crystal, space group, experimental value, theory, remark, result
MnZnSb, P21/m, "MnZnSb (ZrSiSe type, P4/nmm): density = 7.11 g/cm³ (refined occupancies Mn 0.889, Zn 0.942, X-ray diffraction)", r²SCAN, -, density 7.09 g/cm³; energy above competing phases 38 meV/atom; states at Fermi level 0.40 per eV per atom
La₈OsV₇O₃₂, No. 1, -, HSE, the magnetic order is undecided, largest atomic moment 0.40 μB; magnetisation 0.02 T